Computed values

Formula  Space group  System  Functional  Remark  Result  expt.
GeN<sub>4</sub>Si<sub>2</sub>  Pm, No. 6  substitutional Sb on the Ge site (Sb<sub>Ge</sub>) (site 2 of 2), 1/4 substitution  PBE0@PBE  -  computed width of the largest electronic gap close to E<sub>F</sub> 2.044 eV; computed gap between the highest occupied and lowest unoccupied levels 1.939 eV; total magnetic moment per cell 1 Bohr magnetons; largest single-site spin moment (m<sub>max</sub>) 0.165 Bohr magnetons  -
orthorhombic BaI<sub>2</sub>  -  (001) slab, d<sub>slab</sub> = 16.3 Å  rSCAN  doubtful: it includes the strain energy of another functional's geometry  surface energy per unit area 0.16 J m⁻²  -
Pb<sub>6</sub>S<sub>5</sub>Se  C2/m, No. 12  (010) slab, d<sub>slab</sub> = 19.2 Å  PET-OMat-S (machine-learned potential)  -  surface energy per unit area 0.38 J m⁻²  -
InSe<sub>4</sub>V  P2/m, No. 10  2D sheet, 1L nanosheet  PBE+D3(BJ)  -  computed bandgap energy 0.00 eV  -
FLi  Fm-3m, No. 225  (001) slab, d<sub>slab</sub> = 13.7 Å  MS2  -  E<sub>vac</sub> − E<sub>CBM</sub> 0.58 eV  FLi (Fm-3m): electron affinity 1 eV (nanostructure, 15 nm nanocrystalline film on Si(001), not epitaxial, (e)
TiCoCuAl  P4mm  (110) surface, 5.9 Å film  GGA-PBEsol  -  surface energy per unit area 1.86 J m⁻²  -
AsCd  Pbca, No. 61  (001) slab, d<sub>slab</sub> = 8.0 Å  HSE  -  E<sub>vac</sub> − E<sub>CBM</sub> 3.57 eV  -
AgBa<sub>2</sub>Si<sub>3</sub>  Fddd, No. 70  -  GGA-PBE  -  ΔH<sub>f</sub> -0.45 eV atom⁻¹  -
NbSe<sub>8</sub>Ta  P422, No. 89  (100) slab, d<sub>slab</sub> = 11.8 Å  r²SCAN  -  average DOS within approximately ±0.2 eV of the Fermi level 0.373 states/eV per atom  -
CdGa2GeN4  I-4  -  PBE+D3(BJ)  -  computed width of the largest electronic gap close to E<sub>F</sub> 0.962 eV; computed gap between the highest occupied and lowest unoccupied levels 0.962 eV  -
HfO<sub>8</sub>TiV<sub>2</sub>  C222, No. 21  -  GGA-PBE  -  net magnetization 0.17 μ_B/atom  -
O<sub>6</sub>SnSr<sub>2</sub>Ti  I4/m, No. 87  -  GGA-PBEsol  -  computed bandgap energy 2.73 eV  -